PBEsol+SOC gives orthorhombic FePt3Ni4(010) (#71) (slab thickness = 3.7 Å) an electronic density of states near the Fermi level (within about 0.2 eV) of 1.614 states/eV per atom, a maximum local spin moment of 3.145 μB and a maximum absolute site-resolved orbital moment m_orb of 0.094 μB.

MACE-MPA-0 (machine-learned potential) predicts that a neutral Ni vacancy in ScNi2Zn (P4/mmm) (32-atom cell, from the pure elements) has a defect formation enthalpy ΔHf of 1.0 eV.

PBEsol+D3 gives a neutral V_P center (next to 2 Al and 2 Ga) in monoclinic GaAl2P2As (#8) (36-atom supercell) a calculated largest energy gap near the Fermi level of 0.803 eV and a calculated E_LUMO − E_HOMO of 0.000 eV.

TM gives trigonal FeC6Sn2N6 (#147) a me* of 1.86 m₀.

HSE06 hybrid DFT predicts that a neutral V_Pt center (site 3 of 4) in tetragonal Nb2Pt9Al (#123) (24-atom supercell) (remark: doubtful: the average over energy may be far from the value at the Fermi level itself, and can even change the other way) has an electronic density of states near the Fermi level (within about 0.4 eV) of 0.447 states/eV per atom.

DFT (PBEsol) predicts that tetragonal germanium disulfide (#122) has a calculated largest energy gap near the Fermi level of 2.327 eV and a calculated E_LUMO − E_HOMO of 2.327 eV. Experiment gives GeS2 (phase not stated) a band gap of 3.4 eV.

HSE06 hybrid DFT predicts that an As_Si center in wurtz-stannite Cu2CdSiS4 (1 of 4 replaced) has a cell parameter a of 7.670 Å, a b of 6.562 Å, a c lattice constant of 6.304 Å, an average bond length at the dopant site (4 nearest neighbors) of 2.338 Å and a volume change per atom of 1.748 %.

DFT (PBEsol) predicts that an Au_Cu center (site 3 of 3) in orthorhombic Ca2Cu4AlGe3 (#21) (1 of 12 replaced) has an electronic density of states near the Fermi level (within about 0.4 eV) of 0.382 states/eV per atom.